Calculated properties

| Formula | Symmetry | Method | Result |
|---|---|---|---|
| ScNiIn5 | P4/mmm | r2SCAN meta-GGA | electric field gradient Vzz at Sc -0.30 ×10²¹ V/m²; Sc-site field-gradient asymmetry parameter 0.00; magnitude of the Sc quadrupole coupling constant 1.60 MHz; Sc NQR frequency ν_NQR (highest line) 0.342 MHz |
| Co2P3O10 | C2/c | r²SCAN+U | electric field gradient Vzz at Co -9.48 ×10²¹ V/m²; Co-site field-gradient asymmetry parameter 0.90; magnitude of the Co quadrupole coupling constant 96.3 MHz; Co NQR frequency ν_NQR (highest line) 18.8 MHz |
| Cm2AuP2O | C2/m | r2SCAN meta-GGA | electric field gradient Vzz at O -0.34 ×10²¹ V/m²; O-site field-gradient asymmetry parameter 0.31; magnitude of the O quadrupole coupling constant 0.211 MHz; O NQR frequency ν_NQR (highest line) 0.062 MHz |
| ordered Sr0.5Ca0.5Ge | Pmc2_1 | r2SCAN meta-GGA | electric field gradient Vzz at Sr 3.82 ×10²¹ V/m²; Sr-site field-gradient asymmetry parameter 0.10; magnitude of the Sr quadrupole coupling constant 28.2 MHz; Sr NQR frequency ν_NQR (highest line) 4.69 MHz; electric field gradient Vzz at Ca 1.86 ×10²¹ V/m²; Ca-site field-gradient asymmetry parameter 0.27 |